r2SCAN + one-dimensional multiphonon theory with HSE06 coupling run on m-HfO2, defect pair of Sn on the Hf site and H at an interstitial site, spin magnetic moments of 1 and 0 μB in charge states 0 and -1, respectively, metastable in charge state -1 (remark: one charge is never the lowest (negative U); the host also self-traps holes; other routes probably dominate; such values missed their lab check badly, and real capture can be far faster) finished: direct multiphonon capture cross-section at 300 K (hole capture at charge -1) = 1.1e-24 cm²